r²SCAN+rVV10 with HSE06 band edges gives Al on Si's site in Ge2SiS4 (P21/c) a transition level ε(−1/0) measured from the VBM of 0.68 eV and a transition level ε(−1/0) measured down from the CBM of 2.37 eV.
HSE06 predicts that F on O's site in alpha-PbO2-type SnO2 (Pbcn) has a transition level ε(0/+1) measured from the VBM of 3.11 eV and a transition level ε(0/+1) measured down from the CBM of 0.02 eV.
r²SCAN+rVV10 with HSE06 band edges predicts that the F(Se) defect in W2SeS3 (Pm) has a transition level ε(0/+1) measured from the VBM of 0.78 eV, a transition level ε(0/+1) measured down from the CBM of 0.76 eV, a transition level ε(−1/0) measured from the VBM of 1.24 eV and a transition level ε(−1/0) measured down from the CBM of 0.30 eV.
DD-RSH-CAM predicts that the Al(Si) defect in sodium silicide (C2/c) (site 8f at 0.1 0.46 0.86) (remark: further charges may be stable) has a transition level ε(0/+1) measured from the VBM of 0.34 eV, a transition level ε(0/+1) measured down from the CBM of 1.50 eV, a transition level ε(−1/0) measured from the VBM of 0.74 eV and a transition level ε(−1/0) measured down from the CBM of 1.10 eV.
HSE06 gives Fe on Zn's site in BaZn2O3 (Immm) a transition level ε(+1/+2) measured from the VBM of 0.14 eV, a transition level ε(+1/+2) measured down from the CBM of 3.01 eV, a transition level ε(0/+1) measured from the VBM of 2.16 eV and a transition level ε(0/+1) measured down from the CBM of 0.99 eV.
r²SCAN with HSE06 band edges gives N on Ge's site in Al6Ge5 (R-3c) (site 12c at 0 0 0.14) (remark: further charges may be stable) a transition level ε(0/+1) measured from the VBM of 0.44 eV, a transition level ε(0/+1) measured down from the CBM of 0.39 eV, a transition level ε(−2/0) measured from the VBM of 0.53 eV, a transition level ε(−2/0) measured down from the CBM of 0.30 eV, a transition level ε(−3/−2) measured from the VBM of 0.66 eV and a transition level ε(−3/−2) measured down from the CBM of 0.16 eV.
r²SCAN+rVV10 with HSE06 band edges gives Al on Mg's site in BaMg2Sb2 (P-3m1) a transition level ε(0/+1) measured from the VBM of 1.34 eV and a transition level ε(0/+1) measured down from the CBM of 0.02 eV.
r²SCAN with HSE06 band edges gives the Nb(Ti) defect in cubic STO (Pm-3m) (remark: further charges may be stable; The perfect crystal gains by a distortion that a defect or a carrier set off in another calculation, so it is probably unstable at 0 K, and these numbers are for the undistorted form) a transition level ε(0/+1) measured from the VBM of 3.34 eV and a transition level ε(0/+1) measured down from the CBM of 0.00 eV.
r²SCAN with HSE06 band edges predicts that Br on S's site in YPS (Pnma) (site 4c at 0.49 0.25 0.69) has a transition level ε(0/+1) measured from the VBM of 0.89 eV and a transition level ε(0/+1) measured down from the CBM of 0.02 eV.
DD-RSH-CAM gives the Y(i) defect in Y2ScN3 (yttrium scandium nitride) (P-3m1) (remark: further charges may be stable) a transition level ε(+2/+3) measured from the VBM of 0.99 eV, a transition level ε(+2/+3) measured down from the CBM of 0.00 eV, a transition level ε(+1/+2) measured from the VBM of 0.99 eV, a transition level ε(+1/+2) measured down from the CBM of 0.00 eV, a transition level ε(0/+1) measured from the VBM of 0.99 eV and a transition level ε(0/+1) measured down from the CBM of 0.00 eV.
r²SCAN with HSE06 band edges predicts that the Sr(i) defect in tetragonal strontium stannate (remark: further charges may be stable) has a transition level ε(+1/+2) measured from the VBM of 3.42 eV, a transition level ε(+1/+2) measured down from the CBM of 0.05 eV, a transition level ε(0/+1) measured from the VBM of 3.46 eV and a transition level ε(0/+1) measured down from the CBM of 0.01 eV.
r²SCAN with HSE06 band edges gives interstitial Ru in ZrO2 (Pca21) (remark: further charges may be stable) a transition level ε(+3/+4) measured from the VBM of 1.14 eV, a transition level ε(+3/+4) measured down from the CBM of 4.36 eV, a transition level ε(−2/0) measured from the VBM of 4.44 eV and a transition level ε(−2/0) measured down from the CBM of 1.05 eV.
HSE06 gives Sn on In's site in In4Sn3O12 (P1) (site 1a at 0.53 0.29 0.18) (remark: further charges may be stable) a transition level ε(0/+1) measured from the VBM of 2.75 eV and a transition level ε(0/+1) measured down from the CBM of 0.00 eV.
r²SCAN with HSE06 band edges gives the Mg(Al) defect in Ag2Al2TeS3 (C2) (remark: further charges may be stable) a transition level ε(−1/0) measured from the VBM of 0.65 eV and a transition level ε(−1/0) measured down from the CBM of 1.95 eV.
HSE06 predicts that the Pt(i) defect in B-tantala (remark: further charges may be stable) has a transition level ε(+4/+5) measured from the VBM of 0.11 eV, a transition level ε(+4/+5) measured down from the CBM of 4.59 eV, a transition level ε(+2/+4) measured from the VBM of 2.45 eV, a transition level ε(+2/+4) measured down from the CBM of 2.25 eV, a transition level ε(0/+2) measured from the VBM of 2.86 eV and a transition level ε(0/+2) measured down from the CBM of 1.84 eV.
r²SCAN with HSE06 band edges predicts that interstitial Pb in tetragonal PbTiO3 (P4mm) (remark: further charges may be stable) has a transition level ε(+3/+4) measured from the VBM of 0.93 eV, a transition level ε(+3/+4) measured down from the CBM of 2.13 eV, a transition level ε(+2/+3) measured from the VBM of 1.13 eV, a transition level ε(+2/+3) measured down from the CBM of 1.93 eV, a transition level ε(+1/+2) measured from the VBM of 2.67 eV and a transition level ε(+1/+2) measured down from the CBM of 0.40 eV.